Simulation summary

## LaZrNi2Ge2 (P-3m1), (11-20) surface, 8.3 Å film
HISS results
electron work function: 3.9 eV

## NbWSSe3 (Pmn21), 2D sheet, layer count 4
rVV10 results
remark: doubtful
electron work function: 5.6 eV

## BaAuSn, (100)-cut slab, thickness t ≈ 10 Å (ordered-cell indices)
WC results
electron work function: 3.1 eV

## Ti2Pt, (100)-cut slab, ~8 Å thick, outermost Pt replaced by Cu
r2SCAN meta-GGA results
electron work function: 3.4 eV

## YRhPdZn (F-43m), (110) facet, slab thickness = 6.8 Å
DFT-LDA results
electron work function: 3.6 eV

## CsK2Au2 (Cmc21), (100) surface, 7.7 Å film
r2SCAN meta-GGA results
electron work function: 1.9 eV

## Sc4AgZn2Al (R-3m), (10-10) facet, slab thickness = 6.8 Å
r2SCAN+SOC results
electron work function: 3.5 eV

## Ta4Al2CN (P-3m1), (11-20) facet, slab thickness = 6.0 Å
DFT-LDA results
electron work function: 3.7 eV

## Pd2AsSe (P21/c), (001) facet, slab thickness = 5.7 Å
r2SCAN meta-GGA results
electron work function: 5.0 eV

## KRh2P2 (I4/mmm), (100) facet, slab thickness = 5.8 Å
MS-B86bl results
electron work function: 3.9 eV

## Sc2NO (C2/c), (001) facet, slab thickness = 6.7 Å
r2SCAN meta-GGA results
electron work function: 1.8 eV

## CoZnSn, (100)-cut slab, around 10 Å in thickness, indices relative to the ordered structure's axes, outermost Co exchanged for Cu
r2SCAN meta-GGA results
electron work function: 4.6 eV

## Sr2RhGa (R3m), (11-20) facet, slab thickness = 6.4 Å
HSE06 hybrid DFT results
electron work function: 2.9 eV

## CaPd4In2, (100)-cut slab, around 12 Å in thickness, indices relative to the ordered structure's axes, outermost Ca exchanged for Ba
HSE06 hybrid DFT results
electron work function: 3.2 eV

## Zr2PtPdGa2 (P-6m2), (11-20) facet, slab thickness = 8.9 Å
GGA-PBEsol results
electron work function: 4.7 eV

## TaNbNi (Fddd), (100) facet, slab thickness = 6.3 Å
HSE06 hybrid DFT results
electron work function: 4.3 eV

## Sc4Rh2AuCu (R-3m), (10-10) facet, slab thickness = 6.6 Å
rev-vdW-DF2 results
electron work function: 3.6 eV

## NiB (nickel monoboride) (Cmcm), (001) facet, slab thickness = 10.4 Å
GGA-PBEsol results
electron work function: 5.3 eV

## TiTaMoIr, (110) film, about 9 Å thick, with Rh for the outermost Ir
r2SCAN meta-GGA results
electron work function: 4.6 eV

## Au2Sn3 (R-3c), (11-20) facet, slab thickness = 10.9 Å
HSE06 hybrid DFT results
electron work function: 4.3 eV

## ordered WSe0.5Te1.5, Cl dopant on a Te site (ClTe) (site 1 of 3) in a sheet, 1 out of 18
DFT-LDA results
remark: doubtful
electron work function: 3.5 eV

## ordered Nb2CSi0.5Ge0.5 (P-6m2), (11-20) facet, slab thickness = 8.0 Å
HISS results
electron work function: 4.0 eV

## MnFe4Co (P3m1), (11-20) surface, 7.3 Å film
GAM results
remark: doubtful
electron work function: 3.8 eV

## TiTa2W2Mo4 (C2/m), (100) surface, 6.4 Å film
HSE06 hybrid DFT results
electron work function: 4.3 eV